Compound & Case & Functional & Remark & Surface energy σ (mean of both faces) [J/m^2] & Relative energy with the bulk monoclinic (P21/c) phase set to zero [meV per cation] & Absolute vacuum-level difference between the two surfaces [eV] \\
\hline
unsupported 10-cation-layer HfO$_{2}$ (-101) slab cleaved from the monoclinic P21/c phase & clean slab & r2SCAN+rVV10 & not checked against measurements & 1.85 & 400.6 & 0.01 \\